formula & space group & system & method & lowest optical-branch frequency at the BZ center (negative for an imaginary mode) [cm^-1] \\
\hline
Cs$_3$RbAs$_4$H$_4$ & P1, triclinic & at 2 GPa & MACE-MPA-0+D3(BJ) (machine-learned potential) & 42.79 \\
Ta$_3$AlC$_2$ MAX phase & - & +1.5% uniaxial strain along [0001], other dimensions held & DFT-r2SCAN & 47.82 \\